Computed values

We ran LC-ωPBE on a Si dangling bond (backed by three C) near the interface of nitrided SiO2 on the polar faces of 4H-SiC (0.7 Å into the 4H-SiC from interface 1, the Si face, (0001), of 4H-SiC against nitrided SiO2, total charge 0, reaction: Si• + HCl → Si-Cl + H) (remark: one path at one site in one model; not checked against measurements) and found that its IS energy referenced to the separated reactants, neutral dangling bond and gas-phase HCl is 1.08 eV, its TS energy referenced to the separated reactants, neutral dangling bond and gas-phase HCl is 1.36 eV, its energy of the reaction-path end point relative to the neutral dangling bond and HCl at infinite separation is 0.44 eV and its ΔE(∞), reactants and products each at infinite separation is 0.24 eV. We ran DFT-r2SCAN on a Si dangling bond back-bonded to three Si atoms near the HfSiO4/Si(001) interface (0.6 Å into the Si from interface 1, the upper (001) face of Si against HfSiO4, total charge 0, reaction: among the atoms of Si• + HCl, a step that breaks Cl-H and forms Si-H) (remark: one path at one site in one model; not checked against measurements) and found that its IS energy referenced to the separated reactants, neutral dangling bond and gas-phase HCl is 0.44 eV. When DB_In (back bonds to 2 P + 1 O) near the Al2O3/InP interface on the In-terminated (001) face of InP (0.4 Å into the InP from interface 2, the lower cation-terminated (001) face of InP against Al2O3, total charge 0, reaction: In• + HCl → In-Cl + H) is calculated with HISS (remark: one path at one site in one model; the dangling bond's spin starts on another atom; the released atom ends up bonded, not free; may include a change elsewhere in the stack; not checked against measurements), the IS energy referenced to the separated reactants, neutral dangling bond and gas-phase HCl is 0.47 eV, the TS energy referenced to the separated reactants, neutral dangling bond and gas-phase HCl is 0.73 eV and the energy of the reaction-path end point relative to the neutral dangling bond and HCl at infinite separation is -1.00 eV.